Computed values

BaPdAgGa (R3m) was studied in TPSS, where its electronic DOS in a window of about ±0.2 eV centered on the Fermi energy equals 0.590 states/eV per atom and its mean Fermi velocity ⟨v<sub>F</sub>⟩ equals 5.257 10⁵ m/s. Within mBEEF, tetragonal UGeSe (I4/mmm) (+0.5% axial strain in the [001] direction) is found to have an electronic DOS in a window of about ±0.2 eV centered on the Fermi energy of 1.598 states/eV per atom, a spin polarization P close to the Fermi level of 87.12 % and a largest local magnetic moment (spin contribution) of 2.136 μ_B. Measurements on unstrained UGeSe (UGeTe type, I4/mmm) find an ordered moment of 0.3 μB (for U).